Relaxed structures from a DFT study of Al on Zr's site next to W on Hf's site in HfZrO4 (Pc); polar orthorhombic phase, Hf and Zr in alternate (001) planes

They can include metastable forms, forms that only their symmetry keeps from distorting, and reference structures, such as a clean host or a free molecule. Many lattices were held, and may come from another functional. Learned potentials proposed many of the starting structures, and made any amorphous part.

A supercell with the defect (1 Al, 23 Hf, 96 O, 1 W and 23 Zr atoms, charge -2, net moment 3 μB), relaxed in HSE06:
144
Lattice="-5.2731 -10.1022 5.0861 -5.25 5.0511 -10.1482 5.2808 -5.0511 -10.1641" pbc="T T T"
Al -0.337 -1.267 -17.514
O -1.405 -4.874 -16.481
O -1.417 0.115 -16.482
O -0.709 -2.183 -15.883
Hf -2.443 -6.237 -15.218
Hf 0.186 -3.861 -15.207
Hf -2.458 -1.187 -15.199
O -3.809 -5.216 -13.953
O -1.18 -4.862 -13.955
O -1.186 0.182 -13.966
O -3.82 -0.17 -13.947
O -4.537 -7.875 -13.428
O -1.911 -7.231 -13.435
O -4.554 -2.861 -13.401
O 0.709 -2.88 -13.388
O -1.93 -2.17 -13.391
Zr -2.774 -8.932 -12.69
Zr -5.408 -6.241 -12.676
Zr -0.133 -6.224 -12.683
Zr -2.786 -3.86 -12.668
Zr 2.496 -3.88 -12.662
Zr -0.153 -1.185 -12.688
Zr -2.795 1.195 -12.674
O -4.151 -10.347 -11.535
O -1.446 -9.936 -11.404
O -4.042 -5.24 -11.393
O 1.213 -5.219 -11.41
O -1.418 -4.877 -11.403
O 3.857 -4.885 -11.359
O -4.033 -0.156 -11.373
O -1.399 0.192 -11.415
O -3.36 -7.936 -10.86
O -5.99 -7.285 -10.895
O -0.721 -7.258 -10.884
O -3.341 -2.848 -10.855
O 1.919 -2.846 -10.874
O -5.982 -2.229 -10.855
O -0.717 -2.189 -10.867
O -3.288 2.272 -10.918
Hf -2.457 -11.285 -10.152
Hf -5.09 -8.988 -10.205
Hf 0.184 -8.915 -10.132
Hf 2.941 -6.286 -10.056
Hf -2.447 -6.246 -10.15
Hf -5.073 -3.869 -10.128
Hf 0.202 -3.87 -10.146
Hf -2.449 -1.143 -10.143
W -4.83 1.324 -9.887
O -3.832 -10.286 -8.928
O -1.187 -9.931 -8.883
O -3.799 -5.232 -8.878
O 1.492 -5.213 -8.893
O -6.434 -4.885 -8.885
O -1.17 -4.884 -8.895
O -6.428 0.218 -8.897
O -1.177 0.181 -8.908
O 4.223 -4.98 -8.803
O -3.812 -0.181 -8.801
O -4.547 -7.929 -8.369
O -1.91 -7.241 -8.362
O -1.923 -2.178 -8.359
O -1.931 -12.277 -8.331
O 0.723 -7.909 -8.348
O -7.176 -7.227 -8.341
O -4.554 -2.868 -8.333
O 0.715 -2.871 -8.346
O -7.173 -2.171 -8.338
O 3.353 -7.19 -8.207
O -4.617 2.388 -8.098
Zr -0.144 -11.3 -7.591
Zr -2.788 -8.919 -7.624
Zr 2.507 -8.916 -7.611
Zr -5.391 -6.253 -7.609
Zr -0.134 -6.23 -7.613
Zr -8.056 -3.856 -7.602
Zr -2.776 -3.855 -7.606
Zr 2.527 -3.895 -7.612
Zr -5.425 -1.158 -7.606
Zr -0.155 -1.177 -7.626
Zr -2.845 1.288 -7.563
O -4.042 -10.281 -6.352
O -9.31 -5.205 -6.363
O 1.21 -10.264 -6.327
O -1.414 -9.916 -6.331
O -4.029 -5.222 -6.326
O 1.217 -5.237 -6.331
O -1.404 -4.865 -6.346
O -6.655 -4.84 -6.332
O -4.065 -0.17 -6.294
O -1.42 0.195 -6.338
O -0.717 -12.313 -5.802
O -3.336 -7.902 -5.82
O 1.912 -7.916 -5.768
O -5.938 -7.237 -5.805
O -0.707 -7.245 -5.821
O 1.929 -2.865 -5.817
O -8.63 -2.811 -5.843
O -3.335 -2.838 -5.796
O -5.979 -2.189 -5.778
O -0.719 -2.188 -5.813
O -3.331 2.164 -5.696
Hf -2.433 -11.285 -5.078
Hf -5.078 -8.924 -5.075
Hf 0.181 -8.91 -5.056
Hf -7.672 -6.177 -5.069
Hf -2.433 -6.225 -5.068
Hf -5.059 -3.856 -5.06
Hf 0.183 -3.865 -5.089
Hf -2.447 -1.153 -5.067
Hf 0.196 -14.021 -5.02
O -8.899 -5.039 -3.941
O -3.814 -10.279 -3.823
O -1.19 -9.944 -3.808
O -3.781 -5.224 -3.795
O -6.359 -4.878 -3.791
O -1.167 -4.868 -3.836
O -3.82 -0.177 -3.787
O -1.187 0.179 -3.785
O -1.918 -12.318 -3.302
O -4.55 -7.919 -3.289
O -1.907 -7.266 -3.318
O -7.179 -7.21 -3.28
O -4.555 -2.85 -3.261
O 0.723 -2.843 -3.322
O -1.922 -2.183 -3.28
Zr -2.781 -8.912 -2.535
Zr -5.401 -6.24 -2.516
Zr -0.161 -6.193 -2.481
Zr -2.778 -3.86 -2.505
Zr -0.156 -1.222 -2.49
O -1.574 -5.033 -1.366
O -4.057 -10.285 -1.266
O -1.431 -9.935 -1.251
O -4.125 -5.201 -1.231
O -3.378 -7.885 -0.753
O -6.01 -7.263 -0.722
O -3.333 -2.857 -0.665
O -0.683 -2.231 -0.717
Hf -2.458 -11.29 0.015
Hf -5.097 -8.937 0.005
Hf -2.465 -6.22 0.014
O -3.82 -10.262 1.247
O -3.829 -5.223 1.282
O -4.563 -7.902 1.77
